a peroxide defect formed by hole self-trapping (charge state +2) in low-density a-InGaZnO4 (5.24 g/cm³) (localized within a few Å of an O site at the valence band maximum, originally coordinated by three In at 2.06, 2.08 and 2.09 Å) was studied in HSE06 (relaxed in HSE06) (remark: a learned potential made the glass; not checked against measurements, and a related check on crystals missed; one site in one model; includes a lasting rearrangement of the glass), where its transition level (2+/0) below E_c equals 1.62 eV, its double donor level (2+/1+) below E_c equals 0.86 eV, its transition level (2+/0) above E_v equals 0.79 eV and its double donor level (2+/1+) above E_v equals 1.55 eV.